Calculated properties

compound & space group & system & theory & remark & surface energy σ [J m-2] \\
\hline
Sc3NiAu2 & P-3m1 & (10-10) facet, 4.0-Å-thick slab & DFT-HSE06 & doubtful: it includes the strain energy of another functional's geometry & 1.3 \\
MgLaRhGe2 & I-4m2 & (100) facet, 8.3-Å-thick slab & r2SCAN+SOC & doubtful: it includes the strain energy of another functional's geometry & 1.3 \\
ScPdAu4 & C2/m & (010) surface, 4.3 Å film & DFT-HSE06 & doubtful: it includes the strain energy of another functional's geometry & 1.2 \\
Pt2SnBi & P-6m2 & (11-20) facet, 4.2-Å-thick slab & AM05 & doubtful: it includes the strain energy of another functional's geometry & 0.8 \\